| compound | space group | functional | result |
|---|---|---|---|
| MgMn₂Ni₉ | #123 | r²SCAN | width of hyperbolic range 0.00 eV; mean interband ε2 from 800 to 2500 nm 37 |
| Ba2PdPt4Ge3 | P-4m2 | r²SCAN | absorption of a small sphere in water (400 to 700 nm) 24 μm²/μm³; absorption of a small sphere in water (700 to 1350 nm) 7.0 μm²/μm³ |